Ag2TeO4 [No. 55] by DFT (r2SCAN) → single-crystal elastic constant C44 13.2 GPa, single-crystal elastic constant C55 6.3 GPa, single-crystal elastic constant C66 16.1 GPa
C5H5BBrF4N [No. 15] by r²SCAN+rVV10 → absolute value of the nuclear quadrupole coupling constant of nitrogen 0.956 MHz, highest N NQR frequency 0.853 MHz, principal EFG component V_zz at the Br site 76.4 ×10²¹ V/m², (V_xx − V_yy)/V_zz at the Br site 0.13, absolute value of the nuclear quadrupole coupling constant of bromine 570 MHz, highest Br NQR frequency 286 MHz